At the r²SCAN level, CaNi$_{2}$O$_{3}$ in Immm shows a density of 5.391 g/cm3, an average nearest-neighbour interatomic distance of 2.092 angstrom, a lattice constant a of 3.086 angstrom, a unit-cell parameter b of 4.472 angstrom, a unit-cell parameter c of 9.172 angstrom and an average distance from the Ni site to its 4 nearest neighbors of 2.106 angstrom. At the HSE level, Sc$_{2}$GeSe$_{4}$ in P1 (P1-ordered, unlike-pair fraction 61%) shows a density of 4.677 g/cm3, an average nearest-neighbour interatomic distance of 2.651 angstrom, a lattice constant a of 7.397 angstrom, a unit-cell parameter b of 7.584 angstrom and a unit-cell parameter c of 7.822 angstrom. According to r²SCAN, VAu$_{3}$ in Pm$\bar{3}$m has a density of 15.58 g/cm3, an average nearest-neighbour interatomic distance of 2.892 angstrom, a lattice constant a of 4.090 angstrom and an average distance from the Au site to its 12 nearest neighbors of 2.892 angstrom. At the HSE level, MgBePbSiAs$_{4}$ in C2 shows a density of 5.063 g/cm3, an average nearest-neighbour interatomic distance of 2.371 angstrom, a lattice constant a of 8.104 angstrom, a unit-cell parameter b of 11.31 angstrom, a unit-cell parameter c of 12.85 angstrom and an angle β between the conventional lattice vectors a and c of 108.3 degrees. According to r2SCAN+D3(BJ), PdTe$_{2}$Br$_{6}$ in P$\bar{1}$ has a density of 4.664 g/cm3, an average nearest-neighbour interatomic distance of 2.494 angstrom, a lattice constant a of 5.144 angstrom, a unit-cell parameter b of 6.747 angstrom, a unit-cell parameter c of 9.196 angstrom and an average distance from the Te site to its 3 nearest neighbors of 2.538 angstrom. According to HSE, Cs2NaSbF6 in Fm-3m has a density of 4.542 g/cm3, an average nearest-neighbour interatomic distance of 2.427 angstrom, a lattice constant a of 9.154 angstrom and an average distance from the Na site to its 6 nearest neighbors of 2.374 angstrom. According to r²SCAN, Cs$_{2}$YBiS$_{4}$ in P2/m has a density of 4.790 g/cm3, an average nearest-neighbour interatomic distance of 2.969 angstrom, a lattice constant a of 7.201 angstrom, a unit-cell parameter b of 4.133 angstrom, a unit-cell parameter c of 8.400 angstrom and an angle β between the conventional lattice vectors a and c of 106.4 degrees. At the GGA-PBEsol level, MnZn$_{2}$InN in P4/mmm shows a density of 7.404 g/cm3, an average nearest-neighbour interatomic distance of 2.215 angstrom, a lattice constant a of 4.218 angstrom and an average distance from the Zn site to its 2 nearest neighbors of 2.109 angstrom. According to r²SCAN, Mn7Al2O6 in C2/m has a density of 4.835 g/cm3, an average nearest-neighbour interatomic distance of 2.062 angstrom, a lattice constant a of 17.69 angstrom, a unit-cell parameter b of 2.915 angstrom, a unit-cell parameter c of 7.430 angstrom and an angle β between the conventional lattice vectors a and c of 106.6 degrees. According to r²SCAN, Ti$_{6}$IrCu in I4/mmm has a density of 7.133 g/cm3, an average nearest-neighbour interatomic distance of 2.708 angstrom, a lattice constant a of 4.290 angstrom, a unit-cell parameter c of 13.74 angstrom and an average distance from the Ir site to its 8 nearest neighbors of 2.668 angstrom. According to HSE, K2NaSnOF5 in I4mm has a density of 3.433 g/cm3, an average nearest-neighbour interatomic distance of 2.201 angstrom, a lattice constant a of 6.021 angstrom, a unit-cell parameter c of 8.832 angstrom and an avg. 1NN shell distance (Sn site) of 1.887 angstrom. According to HSE, RbK2Cu3Bi2 in R-3m has a density of 5.141 g/cm3, an average nearest-neighbour interatomic distance of 3.032 angstrom, a lattice constant a of 6.207 angstrom, a unit-cell parameter c of 22.42 angstrom and an average distance from the Bi site to its 3 nearest neighbors of 2.612 angstrom. At the r²SCAN level, Cu$_{2}$Sc$_{3}$AlO$_{8}$ in R$\bar{3}$m shows a density of 4.365 g/cm3, an average nearest-neighbour interatomic distance of 1.961 angstrom, a lattice constant a of 6.185 angstrom, a unit-cell parameter c of 14.37 angstrom and an average distance from the Cu site to its 4 nearest neighbors of 2.023 angstrom. According to r2SCAN+rVV10, HfZr2MoTe8 in C2/m has a density of 7.002 g/cm3, an average nearest-neighbour interatomic distance of 2.844 angstrom, a lattice constant a of 27.81 angstrom, a unit-cell parameter b of 3.866 angstrom, a unit-cell parameter c of 6.720 angstrom and an angle β between the conventional lattice vectors a and c of 104.0 degrees. According to r²SCAN, Ti$_{5}$Ni$_{3}$ in Im$\bar{3}$m has a density of 6.158 g/cm3, an average nearest-neighbour interatomic distance of 2.630 angstrom, a lattice constant a of 6.074 angstrom and an average distance from the Ni site to its 8 nearest neighbors of 2.630 angstrom. At the GGA-PBEsol level, vacancy-ordered double perovskite Cs$_{2}$PtBr$_{6}$ shows a density of 5.220 g/cm3, an average nearest-neighbour interatomic distance of 2.761 angstrom, a lattice constant a of 10.62 angstrom and an average distance from the Pt site to its 6 nearest neighbors of 2.476 angstrom. Experiment gives it a = 10.63 Å (K2PtCl6 type, cubic, X-ray powder diffraction). At the GGA-PBEsol level, BaPbUCoO$_{6}$ in P4/nmm shows a density of 8.526 g/cm3, an average nearest-neighbour interatomic distance of 2.173 angstrom, a lattice constant a of 5.871 angstrom and a unit-cell parameter c of 8.333 angstrom. At the r2SCAN+rVV10 level, ZnP$_{2}$ in R3m shows a density of 4.486 g/cm3, an average nearest-neighbour interatomic distance of 2.422 angstrom, a lattice constant a of 3.313 angstrom, a unit-cell parameter c of 14.87 angstrom and an average distance from the Zn site to its 12 nearest neighbors of 2.964 angstrom. Experiment gives ZnP2 (phase not stated) a density of 3.51 g/cm³. At the r²SCAN level, Ta3Cr3C2N4 in P3m1 shows a density of 10.77 g/cm3, an average nearest-neighbour interatomic distance of 2.106 angstrom, a lattice constant a of 3.067 angstrom, a unit-cell parameter c of 14.74 angstrom and an average distance from the Ta site to its 6 nearest neighbors of 2.183 angstrom. According to r²SCAN, Rh$_{2}$Pt$_{3}$ in R$\bar{3}$m has a density of 17.83 g/cm3, an average nearest-neighbour interatomic distance of 2.702 angstrom, a lattice constant a of 2.747 angstrom, a unit-cell parameter c of 33.84 angstrom and an average distance from the Rh site to its 12 nearest neighbors of 2.719 angstrom. At the r²SCAN level, MgMn4S4Te in I-4m2 shows a density of 3.434 g/cm3, an average nearest-neighbour interatomic distance of 2.479 angstrom, a lattice constant a of 4.110 angstrom, a unit-cell parameter c of 28.62 angstrom and an average distance from the Mn site to its 4 nearest neighbors of 2.520 angstrom. According to r²SCAN, rock-salt ScN in Fm-3m (+0.5% biaxial strain in the (001) plane) has a density of 4.238 g/cm3, an average nearest-neighbour interatomic distance of 2.249 angstrom, a shortest center-to-vertex distance in the N coordination polyhedron of 2.249 angstrom, a d$_{max}$ from N to its first coordination shell of 2.266 angstrom and a strain perpendicular to the (001) plane of -0.264 %. As measured, unstrained ScN (cubic, Fm-3m) has a density of 4.21 g/cm³ (theoretical density). At the r²SCAN level, Ni$_{2}$InBi$_{3}$ in Amm2 shows a density of 10.28 g/cm3, an average nearest-neighbour interatomic distance of 2.779 angstrom, a lattice constant a of 3.276 angstrom, a unit-cell parameter b of 4.002 angstrom, a unit-cell parameter c of 21.18 angstrom and an avg. 1NN shell distance (Ni site) of 2.857 angstrom. At the r²SCAN level, VMn$_{3}$Se$_{6}$ in R$\bar{3}$ shows a density of 5.473 g/cm3, an average nearest-neighbour interatomic distance of 2.553 angstrom, a lattice constant a of 6.442 angstrom, a unit-cell parameter c of 17.46 angstrom and an average distance from the Mn site to its 6 nearest neighbors of 2.592 angstrom. At the r2SCAN+D3(BJ) level, C$_{2}$P$_{2}$O$_{6}$S$_{2}$ in C2/c (at 6 gigapascals) shows a density of 2.725 g/cm3, an average nearest-neighbour interatomic distance of 1.461 angstrom and an avg. 1NN shell distance (P site) of 1.787 angstrom. At the GGA-PBEsol level, TiPt$_{2}$CoGe$_{2}$ in P$\bar{6}$m2 shows a density of 12.48 g/cm3, an average nearest-neighbour interatomic distance of 2.542 angstrom, a lattice constant a of 4.314 angstrom, a unit-cell parameter c of 5.303 angstrom and an average distance from the Ti site to its 3 nearest neighbors of 2.490 angstrom. According to rVV10, C$_{10}$H$_{8}$Br$_{2}$F$_{2}$Sb$_{2}$Pd in P$\bar{1}$ has a density of 3.381 g/cm3, an average nearest-neighbour interatomic distance of 1.374 angstrom, a lattice constant a of 3.909 angstrom, a unit-cell parameter b of 8.808 angstrom, a unit-cell parameter c of 9.819 angstrom and an average distance from the Pd site to its 2 nearest neighbors of 2.025 angstrom. At the r²SCAN level, Pt3Sn in Pmmn shows a density of 17.77 g/cm3, an average nearest-neighbour interatomic distance of 2.803 angstrom, a lattice constant a of 4.673 angstrom, a unit-cell parameter b of 5.743 angstrom, a unit-cell parameter c of 4.901 angstrom and an average distance from the Pt site to its 12 nearest neighbors of 2.857 angstrom. At the r²SCAN level, TaRhAuZn in I$\bar{4}$m2 shows a density of 14.71 g/cm3, an average nearest-neighbour interatomic distance of 2.785 angstrom, a lattice constant a of 3.977 angstrom, a unit-cell parameter c of 7.798 angstrom and an average distance from the Au site to its 12 nearest neighbors of 2.794 angstrom. According to r2SCAN+rVV10, PbGe6Se3Te4 in R3m has a density of 6.336 g/cm3, an average nearest-neighbour interatomic distance of 2.797 angstrom, a lattice constant a of 4.120 angstrom, a unit-cell parameter c of 74.35 angstrom and an average distance from the Pb site to its 6 nearest neighbors of 3.187 angstrom. At the GGA-PBEsol level, TiZnGa$_{2}$ in P4/mmm shows a density of 7.182 g/cm3, an average nearest-neighbour interatomic distance of 2.734 angstrom, a lattice constant a of 3.908 angstrom, a unit-cell parameter c of 3.825 angstrom and an average distance from the Ga site to its 12 nearest neighbors of 2.744 angstrom. At the r²SCAN level, MgNi2Ga in Fm-3m shows a density of 7.017 g/cm3, an average nearest-neighbour interatomic distance of 2.533 angstrom, a lattice constant a of 5.849 angstrom and an average distance from the Ni site to its 8 nearest neighbors of 2.533 angstrom.